At the LDA+SOC level, δ′-NbN shows an electronic density of states near the Fermi level (within about 0.2 eV) of 0.202 states/eV per atom.
At the DFT (PBE) level, FePdB2 (Amm2) (+2.4% biaxial strain in the (001) plane) shows an electronic density of states near the Fermi level (within about 0.2 eV) of 0.386 states/eV per atom, an average Fermi velocity of 3.485 10⁵ m/s, a degree of spin polarisation around E_F of -15.28 %, a maximum site-projected spin moment of 1.507 Bohr magnetons, an elastic strain energy of 8.020 meV per atom and a mean in-plane normal stress in the tension-positive convention of 5.797 GPa.
At the DFT (PBE) level, Ge2SbGaTe5 (P3m1, No. 156) (+0.8% biaxial strain in the (0001) plane) shows an electronic density of states near the Fermi level (within about 0.2 eV) of 0.258 states/eV per atom.
At the DFT (PBEsol) level, Co6WTa (P-6m2, No. 187) (spins ferromagnetic) shows an electronic density of states near the Fermi level (within about 0.2 eV) of 0.967 states/eV per atom and a maximum site-projected spin moment of 0.000 Bohr magnetons.
At the DFT (r2SCAN) level, TiVMn2B2 (Fmm2) (+4.5% shear strain between [010] and [100]) shows an electronic density of states near the Fermi level (within about 0.2 eV) of 0.624 states/eV per atom, a degree of spin polarisation around E_F of 0.59 % and a maximum site-projected spin moment of 1.919 Bohr magnetons.
At the DFT (LDA) level, cubic perovskite TiLaO3 shows an electronic density of states near the Fermi level (within about 0.2 eV) of 0.397 states/eV per atom.
At the DFT (PBE) level, LuHf (P-6m2, No. 187) shows an electronic density of states near the Fermi level (within about 0.2 eV) of 1.262 states/eV per atom and an average Fermi velocity of 2.755 10⁵ m/s.
At the DFT (PBE) level, PtNiGe2 (Pmc21) (-2.4% biaxial strain in the (001) plane, other dimensions held) shows an electronic density of states near the Fermi level (within about 0.2 eV) of 0.269 states/eV per atom, an elastic strain energy of 17.98 meV per atom and a mean in-plane normal stress in the tension-positive convention of -8.155 GPa.